DFT results

With HSE06, we obtain for Y on Hf's site in HfZrO4 [Pc] (polar orthorhombic phase, Hf and Zr in alternate (001) planes, charge +1, spin 1, about C1 symmetry, nucleus: O with 1 Hf at 2.01 Å, 1 Zr at 2.13 Å and 1 Y at 2.40 Å, 2.36 Å from the atom with the most spin) (remark: a lower, rearranged state exists; the defect's images may have set the spin's place) a net p spin on the atom (in its PAW sphere) of 0.268 electrons.
With LAK ΔSCF on r²SCAN geometries, we obtain for an O atom (neighbours Zn at 2.00 Å (which has 5 O), Zn at 2.02 Å (5 O), Zn at 2.06 Å (4 O), Zn at 2.17 Å (5 O), In at 2.17 Å (6 O)) in amorphous In-Zn oxide (In:Zn = 1:5) (defect-free, quenched sample 3) (remark: not checked against measurements; a learned potential made the glass) a core-level O 1s binding-energy shift (relative to its element's mean in the defect-free film) of -0.68 eV.
With HISS, we obtain for In on Hf's site near the interface of amorphous HfO2 on amorphous InGaZnO4 (1.5 Å into the amorphous HfO2 from interface 1, at a site bonded to 6 O) (remark: one site in one model; a metastable level in HSE06; the same calculation in HSE06 missed its lab check) a transition level above valence band of amorphous InGaZnO4 (0/-1) of 1.55 eV.
Calculations on an ordered monolayer of the silanetriol C18H40O3Si (O-H* + R-Si(OH)3 → O-Si(OH)2R* + H2O, R = octadecyl) on hydroxylated monoclinic HfO2(-111), with 2.3 terminal OH and 2.3 bridging OH per nm² (2.29 molecules per nm², 1 per cell) with BEEF-vdW on rev-vdW-DF2 geometries (remark: this kind of calculation missed its lab check; such changes were mostly too negative; the silanes aren't cross-linked; protons moved, so the layer isn't quite the equation's product; includes a rearrangement of the surface) yield a change in work function on coating (the step in the vacuum level, with no band bending) of -1.28 eV.
With r2SCAN, we obtain for the Sc_Al-H_i complex in wurtzite aluminum nitride (charge +1, atom: Sc with 4 N at 2.03 to 2.13 Å, part of the defect) a Bader charge of Sc (ground state) of 1.87 e.
With r²SCAN molecular dynamics, we obtain for the recoil ejection of ZrF from the surface of monoclinic ZrO2 (-111) slab, initially bare and then modified by exchanging O for 2 F (10.5 per nm²) (kick along the outward normal to the group ZrF as a whole with ligands that it shared with its neighbours, which has 3 Zr-O, 4 Zr-F and 1 F-Zr bonds to the surface and whose Zr lies 4.33 Å below the highest atom, 1.33 nm² cell at 0 K, one trajectory after a recoil of 19.78 eV, the departing fragment being the kicked atoms with any ligands that hung on them, less any that have broken away) (remark: may be off, as the trajectory didn't conserve energy well) a force pulling the departing fragment back (at 84.69 fs) of 3.11 eV/Å, a force pulling the departing fragment back (at 101.42 fs) of 4.79 eV/Å, a force pulling the departing fragment back (at 123.56 fs) of 3.07 eV/Å, a force pulling the departing fragment back (at 160.08 fs) of -0.17 eV/Å, a force pulling the departing fragment back (at 193.18 fs) of 0.78 eV/Å and a force pulling the departing fragment back (at 231.7 fs) of 1.50 eV/Å.
With PBE0-D3(BJ)/SMD//B3LYP-D4, we obtain for HF-mediated Si–O bond scission in the SiO2 model cluster SiF3-OSi(OH)3 in water (6 further explicit waters, etchant at 1 mol/L, associative path) (remark: this method missed its lab check) a Gibbs energy of the reactant complex relative to the separated reactants (25 °C) of 12.5 kJ/mol, a Gibbs energy of the first transition state relative to the separated reactants (Si-F forms and H transfer, 25 °C) of 26.2 kJ/mol, a Gibbs energy of the first intermediate relative to the separated reactants (adduct, 25 °C) of -16.1 kJ/mol, a Gibbs energy of the second transition state relative to the separated reactants (Si-O forms, 25 °C) of 10.6 kJ/mol, a Gibbs energy of the second intermediate relative to the separated reactants (adduct, 25 °C) of -3.0 kJ/mol and a Gibbs energy of the third transition state relative to the separated reactants (H transfer, 25 °C) of -1.1 kJ/mol.
Calculations on interstitial H in a non-crystalline Ga-Sn-Zn mixed oxide (Ga:Sn:Zn = 1:2:4 by moles of metal) (mean over sites) with r2SCAN (remark: a learned potential made the glass; not checked against measurements) yield an energy as a hydroxyl beside two trapped electrons less that as a hydride (charge -1) of -1.02 eV.
Calculations on a Ni_i center in sapphire (alumina) (charge +3, spin 1/2, about Ci symmetry, nucleus: O with 1 Ni at 1.85 Å and 4 Al at 1.91 to 2.17 Å, 1.85 Å from the atom with the most spin, mean of 2 alike) with r²SCAN on HSE06 geometries yield a quadrupole coupling eQVzz/h of ¹⁷O of -4.70 MHz and a net spin on the atom (in its Voronoi cell) of -0.004 electrons.
With HSE06-D3(BJ)//r²SCAN+rVV10 with a ωB97M-V cluster correction, we obtain for the etch step (*N)SiF3 + H2O(g) → *NH + SiF3(OH)(g) (H2O breaking the last Si-N back bond; once the site has reacted with 2 HF; the site also has a dative bond to *NH2) on NH2/NH-terminated β-Si3N4(10-10) (4.5 NH2/nm², 4.5 NH/nm²) (1.32 nm² cell) (remark: r2SCAN+rVV10 missed its lab check on barriers; a higher saddle may lie on the way; the by-product is still bonded) a reverse barrier (from the adsorbed products) of 1.36 eV and an overall barrier (largest rise from any state to a later one, desorption included) of 1.09 eV.
Calculations on an O atom (neighbours Ga at 1.84 Å (which has 4 O), Ga at 1.86 Å (4 O), In at 2.13 Å (5 O); 2.41 Å from the defect) at an O vacancy (charge +2; the missing O was bonded to 2 In and 1 Ga; nearest metals Ga at 2.1 Å, In at 2.2 Å, In at 2.3 Å, In at 3.1 Å and Zn at 3.4 Å) in amorphous In-Ga-Zn oxide (In:Ga:Zn = 3:1:1) (1 eV broadening, energy scale calibrated to ZnO's measured peak) with r²SCAN with a full core hole (remark: not checked against measurements; a learned potential made the glass) yield a peak cross-section of the O K-edge absorption (1st of 2 peaks) of 1.10 Mb and a peak cross-section of the O K-edge absorption (2nd of 2 peaks) of 0.75 Mb.
With RPBE//rev-vdW-DF2, we obtain for adsorbed CH3C(CH3)NCCH3 on Al-terminated Ni2Al3(10-11) (remark: the same calculation in rev-vdW-DF2 missed its lab check) a formation energy (against CH4(g), NH3(g) and H2(g)) of 5.36 eV.
With rev-vdW-DF2, we obtain for CH2C(O)CCHC adsorbed on Ir(100) a net Bader charge on the adsorbate of -0.82 e, a work function change on adsorption (one adsorbate per 1.19 nm²) of -0.55 eV and a highest harmonic wavenumber of the adsorbate of 3105 cm-1.
With BEEF-vdW on rev-vdW-DF2 geometries, we obtain for an ordered monolayer of the aminosilane C10H12F5NSi (O-H* + R-SiMe2(NMe2) → O-SiMe2R* + HNMe2, R = pentafluorophenyl) on hydroxylated (0001) surface of α-quartz SiO2 (geminal silanols, 9.7 OH/nm²) (remark: not checked against measurements; a small difference, which magnifies errors) a reaction energy per added molecule (on going from 1.95 to 2.44 per nm², negative if favourable) of 1.1 eV.
With ωB97M-V/SMD//B3LYP-D4, we obtain for the aqueous cleavage of the Si-N bond of SiF3-NHSiH3 (a cluster model of silicon nitride) by OH⁻ (2 further explicit waters, etchant at 1 mol/L, associative path) (remark: this method missed its lab check; the change with temperature is unreliable; ωB97M-V's Si-N barriers are far below those from measured etch rates) a Gibbs energy barrier at 80 °C (largest rise from the reactants or any minimum reached first) of 64.3 kJ/mol and a log10 of the Eyring rate per bond in s⁻¹ (80 °C, 1 mol/L of etchant) of 3.4.
Calculations on SiMe3(NMe2) adsorbed on Si(111), with one F on each top Si atom (coverage 0.87 per nm², intact) with r²SCAN+rVV10 (remark: not checked against measurements; the gap nearly closes, so it's sensitive to the cell and method; an idealized termination) yield an adsorption energy (negative if bound) of -0.38 eV.